First-principles data

## Mg-doped wurtzite BeO with Mg on 16.7% of cation sites, stress-free, one quasi-random Be40Mg8O48 cell
r2SCAN+rVV10 results
mean internal parameter u: 0.3817